[r2SCAN] Ag substituting for Cu at the (112)[1-10] symmetric tilt grain boundary in θ-CuAl2, substituting on the most compressed Cu site, one solute atom per 0.83 nm² (remark: not checked against measurements): segregation energy E_seg (zero: solute substituting in bulk CuAl2, negative: bound) = -0.14 eV